Calculated properties

[r²SCAN] LuScBe2Ga2 (P-6m2): density ρ = 6.47 g/cc, decomposition energy ΔEd (compound minus competing phases) = 16 meV/atom, atomisation energy per atom = 4.10 eV/atom, electronic density of states at the Fermi level N(EF) = 0.26 per eV per atom
[GGA-PBE] La5Sn3I (P63/mcm): magnetic moment per atom = 0.2 Bohr magnetons per atom